formula	symmetry	case	method	remark	result
monoclinic HfO2	P21/c	Al on Hf's site next to S on O's site, charge -1, on the O site with 4 Hf at 2.14 to 2.25 Å	DFT-r2SCAN	-	Bader charge of Hf (one atom 3.1 Å from the defect's centre) 2.58 e; Bader charge of Hf (one atom 3.2 Å from the defect's centre) 2.58 e; Bader charge of O (one atom 3.3 Å from the defect's centre) -1.29 e; Bader charge of Hf (one atom 3.4 Å from the defect's centre) 2.58 e; Bader charge of Hf (one atom 3.7 Å from the defect's centre) 2.63 e; Bader charge of O (one atom 3.7 Å from the defect's centre) -1.31 e
InAs(110) surface without adsorbates	-	reaction AlMe3 → AlMe2* + Me* (dissociative adsorption), 1.57 nm² simulation cell	RPBE//r2SCAN+rVV10	r2SCAN+rVV10 missed its lab check on barriers	activation barrier (from the adsorbed state) 0.35 eV; transition-state energy (relative to the separated reactants) 0.27 eV; reverse barrier 0.13 eV